| crystal | symmetry | case | theory | remark | step-step repulsion strength A (energy per length A/w² at step spacing w) [meV Å] |
|---|---|---|---|---|---|
| cubic Rh | Fm-3m | step edge parallel to [010] between (100) terraces, single-layer height, without reconstruction | DFT-PBEsol | not checked against measurements; not resolved from the numerical error | 98 |